{"compound": "free-standing (101) slab of tetragonal (P42/nmc) ZrO2 with 6 cation layers", "system": "indexed on a 3.6 × 3.6 × 5.2 Å cell, with 2 H2O taken up on each face, doped with 1 Si for Zr per 45 Å² cell, dopants in the middle layers", "method": "r²SCAN+rVV10", "remark": "not checked against measurements", "mean effective coordination number of Si": 4.0, "mean bond length of Si [Å]": 1.688, "mean Bader charge of Si [e]": 3.20, "mean change in the bond vectors far from the dopants [Å]": 0.05}